Q: What does r²SCAN+rVV10 give for a Si dangling bond (backed by three Si) near the interface of HfSiO4 on Si(001) (0.5 Å into the Si from interface 2, the lower (001) face of Si against HfSiO4, total charge 0, reaction: Si• + H2 → Si-H + H) (remark: one path at one site in one model; the released atom ends up bonded, not free; an end point may not be fully relaxed; more than one step, with one saddle converged; the same calculation in HSE06 missed its lab check)?
A: The ΔE‡ (forward) is 1.02 eV.

Task: estimate the DFT (r2SCAN) result for a C DB backed by three Si atoms near the interface of SiO<sub>2</sub> with the polar faces of 4H-SiC, interface model 2 (0.8 Å into the 4H-SiC from interface 2, the C face, (000-1), of 4H-SiC against SiO2, total charge 0, reaction: C• + H2 → C-H + H) (remark: one path at one site in one model; the same calculation in HSE06 missed its lab check).
Answer: ΔE‡ (forward) 0.42 eV, E<sub>TS</sub> − E<sub>FS</sub> 0.34 eV and reaction energy 0.08 eV

Q: What does HISS give for a Si dangling bond (backed by one Ge, one O and one Si) near the interface of HfO2/SiO2 on Si0.5Ge0.5(001) strained to Si (0.4 Å into the Si0.5Ge0.5 from interface 4, the lower (001) face of Si0.5Ge0.5 against SiO2, total charge +1, reaction: Si-H + H in a bond of the channel → bare Si + H2) (remark: one path at one site in one model; the same calculation in HSE06 missed its lab check)?
A: The ΔE‡ (forward) is 1.37 eV, the E<sub>TS</sub> − E<sub>FS</sub> is 0.96 eV and the reaction energy is 0.41 eV.

Q: What does DFT (r2SCAN) give for an N dangling bond (backed by two Si) near the interface of nitrided SiO2 on Si0.75Ge0.25(110) strained to Si (0.3 Å into the amorphous SiO2 from interface 2, total charge 0, reaction: N-H → bare N + H in a nearby bond) (remark: one path at one site in one model; the bonds that change differ from those named; not checked against measurements)?
A: The ΔE‡ (forward) is 3.01 eV, the E<sub>TS</sub> − E<sub>FS</sub> is 2.29 eV and the reaction energy is 0.72 eV.

Q: What does DFT (r2SCAN) give for V_O near the a-SiO<sub>2</sub>/a-InGaZnO<sub>4</sub> interface (5.9 Å into the amorphous SiO2 from interface 2, total charge +1, reaction: Si-H-Si → Si-Si + H on a nearby anion) (remark: one path at one site in one model; not checked against measurements)?
A: The ΔE‡ (forward) is 2.23 eV, the E<sub>TS</sub> − E<sub>FS</sub> is 1.82 eV and the reaction energy is 0.41 eV.

Task: estimate the DFT (r2SCAN) result for regular Hf–O bond near the interface between amorphous InGaZnO<sub>4</sub> and amorphous HfO<sub>2</sub> on top of it (2.3 Å into the amorphous HfO2 from interface 1, total charge 0, reaction: Hf-O + H2 → Hf-H + H-O) (remark: one path at one site in one model; not checked against measurements).
Answer: ΔE‡ (forward) 0.37 eV, E<sub>TS</sub> − E<sub>FS</sub> 0.35 eV and reaction energy 0.02 eV

Task: estimate the HISS result for regular Al–O bond near the interface between amorphous InGa<sub>3</sub>Zn<sub>2</sub>O<sub>8</sub> and amorphous Al<sub>2</sub>O<sub>3</sub> on top of it (0.1 Å into the amorphous InGa3Zn2O8 from interface 1, total charge 0, reaction: among the atoms of Al-O + H2, a step that breaks In-O and H-H and forms In-H, Zn-O and O-H) (remark: one path at one site in one model; a more direct path may be much lower; not checked against measurements).
Answer: ΔE‡ (forward) 1.05 eV and E<sub>TS</sub> − E<sub>FS</sub> 0.11 eV

Q: What does DFT (r2SCAN) give for a threefold-coordinated Si atom (O_3≡Si•) near the interface of SiO<sub>2</sub> on Si(001) (model 2) (2.6 Å into the amorphous SiO2 from interface 1, total charge 0, reaction: Si• + H2 → Si-H + H) (remark: one path at one site in one model; the reactants have a lower arrangement; the same calculation in HSE06 missed its lab check)?
A: The ΔE‡ (forward) is 0.40 eV.

Task: estimate the HISS result for a dangling bond on a Ga atom back-bonded to two As and one O, near the interface between Al<sub>2</sub>O<sub>3</sub> and In<sub>0.5</sub>Ga<sub>0.5</sub>As(001) terminated by cations (0.5 Å into the In0.5Ga0.5As from interface 1, the upper cation-terminated (001) face of In0.5Ga0.5As against Al2O3, total charge 0, reaction: Ga-H → bare Ga + H in a nearby bond) (remark: one path at one site in one model; the bonds that change differ from those named; not checked against measurements).
Answer: ΔE‡ (forward) 1.97 eV

Q: What does r²SCAN+rVV10 give for a regular Si-O bond near the interface of monoclinic HfO2(001) on amorphous SiO2 (0.6 Å into the amorphous SiO2 from interface 1, total charge 0, reaction: Si-O + H2O → Si-OH + H-O) (remark: one path at one site in one model; the bonds that change differ from those named; not checked against measurements)?
A: The ΔE‡ (forward) is 1.40 eV, the E<sub>TS</sub> − E<sub>FS</sub> is 1.38 eV and the reaction energy is 0.03 eV.

Q: What does hybrid DFT (HSE06) give for an unsaturated bond on a Ga atom bonded to three N atoms, close to the interface of HfO<sub>2</sub> on GaN(0001) (0.7 Å into the GaN from interface 1, the Ga face, (0001), of GaN against HfO2, total charge +1, reaction: Ga-H + H on an anion → bare Ga + H2) (remark: one path at one site in one model; not checked against measurements)?
A: The ΔE‡ (forward) is 0.81 eV, the E<sub>TS</sub> − E<sub>FS</sub> is 0.38 eV and the reaction energy is 0.43 eV.

Q: What does r²SCAN+rVV10 give for dangling bond on a silicon atom with two nitrogen and one oxygen nearest neighbors, in the vicinity of the Si<sub>4</sub>O<sub>5</sub>N<sub>2</sub>/Si(001) interface (1.9 Å into the amorphous Si4O5N2 from interface 1, total charge 0, reaction: Si-H + NH3 → Si-NH2 + H2) (remark: one path at one site in one model; a route with other bond changes is lower; an end point may not be fully relaxed; more than one step, with one saddle converged; the path dips below its start; not checked against measurements)?
A: The ΔE‡ (forward) is 2.44 eV.

Task: estimate the HISS result for a near-interface N dangling bond back-bonded to three Ga for Si<sub>3</sub>N<sub>4</sub> on polar GaN faces (0.8 Å into the GaN from interface 2, the N face, (000-1), of GaN against Si3N4, total charge 0, reaction: N• + H2 → N-H + H) (remark: one path at one site in one model; the released atom ends up bonded, not free; the reactants have a lower arrangement; not checked against measurements).
Answer: ΔE‡ (forward) 0.33 eV

Task: estimate the DFT (r2SCAN) result for a •N≡Ga3 center near the interface of Al2O3 on GaN(0001) (1.1 Å into the GaN from interface 2, the N face, (000-1), of GaN against Al2O3, total charge +1, reaction: among the atoms of N-H + H on an anion, a step that breaks N-H, Al-O, Al-O, Al-O and O-H and forms N-H, Al-O, O-Al, Al-O and O-H) (remark: one path at one site in one model; a more direct path may be much lower; not checked against measurements).
Answer: ΔE‡ (forward) 0.87 eV and E<sub>TS</sub> − E<sub>FS</sub> 1.14 eV

Task: estimate the HISS result for a Si dangling bond (backed by two Si and one Ge, a model of the Pb1 centre) near the interface of SiO<sub>2</sub> on fully strained Si<sub>0.5</sub>Ge<sub>0.5</sub>(001) (a<sub>∥</sub> = a_Si) (1.0 Å into the Si0.5Ge0.5 from interface 1, total charge 0, reaction: Si• + H2 → Si-H + H) (remark: one path at one site in one model; the same calculation in HSE06 missed its lab check).
Answer: ΔE‡ (forward) 1.20 eV, E<sub>TS</sub> − E<sub>FS</sub> 0.17 eV and reaction energy 1.03 eV

Task: estimate the hybrid DFT (HSE06) result for a near-interface oxygen vacancy in the a-Al<sub>2</sub>O<sub>3</sub>/ZnO(11-20) stack (1.7 Å into the amorphous Al2O3 from interface 1, total charge +1, reaction: H in the O vacancy → the vacancy + H on a nearby anion) (remark: one path at one site in one model; not checked against measurements).
Answer: ΔE‡ (forward) 2.15 eV, E<sub>TS</sub> − E<sub>FS</sub> 0.32 eV and reaction energy 1.83 eV

Q: What does r²SCAN+rVV10 give for near-interfacial V_O in Si<sub>0.75</sub>Ge<sub>0.25</sub>(001)/SiO<sub>2</sub>/HfO<sub>2</sub> (Si<sub>0.75</sub>Ge<sub>0.25</sub> pseudomorphic to Si) (2.6 Å into the amorphous SiO2 from interface 1, the upper (001) face of Si0.75Ge0.25 against SiO2, total charge 0, reaction: among the atoms of Si-Si + H2, a step that breaks H-H and forms Hf-O, Si-H and Si-H) (remark: one path at one site in one model; a more direct path may be much lower; the reactants have a lower arrangement; not checked against measurements)?
A: The ΔE‡ (forward) is 1.49 eV.

Task: estimate the HISS result for the Ga2Al≡N• dangling-bond center near the Al<sub>2</sub>O<sub>3</sub>/Al<sub>0.25</sub>Ga<sub>0.75</sub>N(0001) interface (1.1 Å into the Al0.25Ga0.75N from interface 2, the N face, (000-1), of Al0.25Ga0.75N against Al2O3, total charge 0, reaction: N-H + H′2 → N-H′ + HH′) (remark: one path at one site in one model; not checked against measurements).
Answer: ΔE‡ (forward) 2.92 eV, E<sub>TS</sub> − E<sub>FS</sub> 2.92 eV and reaction energy 0.00 eV

Q: What does DFT (r2SCAN) give for non-defect O atom near the interface of a-In<sub>3</sub>GaZn<sub>2</sub>O<sub>8</sub> with an a-Al<sub>2</sub>O<sub>3</sub> overlayer (3.2 Å into the amorphous Al2O3 from interface 1, total charge +1, reaction: O-H → H on another O, sought towards the channel's middle) (remark: one path at one site in one model; not checked against measurements)?
A: The ΔE‡ (forward) is 0.39 eV, the E<sub>TS</sub> − E<sub>FS</sub> is 0.20 eV and the reaction energy is 0.18 eV.

Task: estimate the LC-ωPBE result for a Ga dangling bond (backed by three As) near the interface of HfO2 on GaAs(110) (1.0 Å into the GaAs from interface 1, the upper (110) face of GaAs against HfO2, total charge 0, reaction: Ga• + H2 → Ga-H + H) (remark: one path at one site in one model; the H2 is bound to the site; the released atom ends up bonded, not free; an end point may not be fully relaxed; not checked against measurements).
Answer: ΔE‡ (forward) 0.74 eV

Task: estimate the DFT (r2SCAN) result for V_O near the a-Al<sub>2</sub>O<sub>3</sub>/a-InGaZnO<sub>4</sub> interface (1.4 Å into the amorphous Al2O3 from interface 2, total charge +1, reaction: H in the O vacancy → the vacancy + H on a nearby anion) (remark: one path at one site in one model; not checked against measurements).
Answer: ΔE‡ (forward) 2.53 eV

Q: What does r²SCAN+rVV10 give for a near-interface Ge dangling bond backed by three O, GeO<sub>2</sub> on Ge(001) (3.7 Å into the amorphous GeO2 from interface 2, total charge 0, reaction: Ge• + HCl → Ge-Cl + H) (remark: one path at one site in one model; the released atom ends up bonded, not free; an end point may not be fully relaxed; more than one step, with one saddle converged; the path dips below its start; not checked against measurements)?
A: The ΔE‡ (forward) is 1.30 eV.

Q: What does hybrid DFT (HSE06) give for V_O near the a-HfO<sub>2</sub>/a-Al<sub>2</sub>O<sub>3</sub> interface (1.9 Å into the amorphous HfO2 from interface 1, total charge +1, reaction: H in the O vacancy → the vacancy + H on a nearby anion) (remark: one path at one site in one model; not checked against measurements)?
A: The ΔE‡ (forward) is 3.20 eV, the E<sub>TS</sub> − E<sub>FS</sub> is 0.44 eV and the reaction energy is 2.76 eV.

Task: estimate the RPBE result for V_O near the a-HfO<sub>2</sub>/a-In<sub>3</sub>GaZn<sub>2</sub>O<sub>8</sub> interface (6.3 Å into the amorphous In3GaZn2O8 from interface 2, total charge 0, reaction: the O vacancy + H2 → 2 H on its cations) (remark: one path at one site in one model; may include a change elsewhere in the stack; not checked against measurements).
Answer: ΔE‡ (forward) 0.72 eV, E<sub>TS</sub> − E<sub>FS</sub> 0.85 eV and reaction energy -0.12 eV

Task: estimate the hybrid DFT (HSE06) result for a Si3≡Si• dangling bond near the Si<sub>2</sub>N<sub>2</sub>O/Si(001) interface (1.0 Å into the Si from interface 2, total charge 0, reaction: Si-H + H2O → Si-OH + H2) (remark: one path at one site in one model; not checked against measurements).
Answer: ΔE‡ (forward) 1.24 eV, E<sub>TS</sub> − E<sub>FS</sub> 1.19 eV and reaction energy 0.04 eV

Task: estimate the DFT (r2SCAN) result for an O vacancy near the interface of SiO2 on GaN(1-100) (0.7 Å into the amorphous SiO2 from interface 1, total charge +1, reaction: H in the O vacancy → the vacancy + H on a nearby anion) (remark: one path at one site in one model; not checked against measurements).
Answer: ΔE‡ (forward) 1.43 eV, E<sub>TS</sub> − E<sub>FS</sub> 0.34 eV and reaction energy 1.09 eV